Within r2SCAN, monoclinic Be<sub>2</sub>Sn<sub>2</sub>AsP<sub>3</sub> (C2, monoclinic) (remark: without LO-TO splitting) is found to have a top zone-centre optical mode of 562 cm-1.
Within r2SCAN, AlB2-type ZrB<sub>2</sub> (P6/mmm, hexagonal) is found to have a superconducting critical temperature T<sub>c</sub> at μ* = 0.10 of 0.00 K and a superconducting critical temperature T<sub>c</sub> at μ* = 0.16 of 0.00 K.
Within r2SCAN+SOC, free holes in monetite (CaHPO<sub>4</sub>) (P1, triclinic) (remark: The holes are so heavy that they may hop rather than move in bands, which the calculation assumes) is found to have a Seebeck coefficient at 900 K and a carrier concentration of 1e+18 cm⁻³ of 820 μV K⁻¹, a Seebeck coefficient at 900 K and a carrier concentration of 1e+19 cm⁻³ of 622 μV K⁻¹, a Seebeck coefficient at 900 K and a carrier concentration of 1e+20 cm⁻³ of 423 μV K⁻¹ and a Seebeck coefficient at 900 K and a carrier concentration of 1e+21 cm⁻³ of 225 μV K⁻¹.
tetragonal lanthanum iron germanide (LaFe<sub>2</sub>Ge<sub>2</sub>) (I4/mmm, tetragonal) was studied in r2SCAN, where its net magnetic moment μ equals 1.09 Bohr magnetons per atom.
orthorhombic francium titanium vanadium fluoride (FrTiVF<sub>6</sub>) (Imma, orthorhombic) was studied in r2SCAN+U (remark: has imaginary modes), where its minimum phonon frequency (negative if imaginary) equals -66 cm-1, its high-frequency edge of the phonon DOS equals 597 cm-1 and its zone-center wavenumber ν<sub>LO</sub> of the highest longitudinal mode equals 597 cm-1.
Within r2SCAN, L21 Zr<sub>2</sub>TiAl is found to have a rate of change of the top mode's frequency with pressure of 4.0 cm-1/GPa, a Grüneisen parameter of the highest-frequency mode of 1.49, a minimum Grüneisen coefficient of vibrational modes with wavenumbers of at least 50 cm-1 of 1.07 and a B of 103 GPa.
monoclinic Cu<sub>2</sub>CdSnSe<sub>2</sub>S<sub>2</sub> (C2, monoclinic) was studied in r2SCAN (remark: may be too low, without LO-TO splitting), where its high-frequency edge of the phonon DOS equals 331 cm-1.
Within r2SCAN, monoclinic CuMoO<sub>3</sub>F<sub>2</sub> (P2<sub>1</sub>/m, monoclinic) (at a temperature of 300 K) is found to have a phonon thermal conductivity in the a direction inside one 100 nm grain of 3.3 W m-1 K-1, a κ<sub>L</sub> ∥ b (within one 100 nm grain) of 2.0 W m-1 K-1 and a lattice contribution to the thermal conductivity along c within one grain of size 100 nm of 3.5 W m-1 K-1.